formula  space group  case  method  result
MgAcReO6  P312  (11-20) surface, 10.5 Å film  HSEsol  computed band gap 2.0 eV
BaGd₂PdO₅  P4/mbm  (101)-oriented surface, 8.7 Å thick film  DFT-r2SCAN  net moment 1.6 μB per atom